{"formula": "clean NiSi(010) surface (indexed in Pnma with b as the shortest axis)", "case": "surface Ni atom (bonded to 5 Si, and to Mg of the adsorbate; 0.1 Å below the adsorbate-free surface's top heavy atom) beside adsorbed MgCp2 (with a ligand detached from its metal), θ = 0.89 nm⁻²", "xc": "PBEsol ΔSCF on r2SCAN+rVV10 geometries", "remark": "its lab check passed, but had no case like this; the thin slab distorts; the surface is metastable, as it has a lower form; partly dissociated, with a bond stretched by over 18%; at best metastable, as a reacted form is lower", "Ni 2p3/2 CLS relative to the substrate component [eV]": -0.54}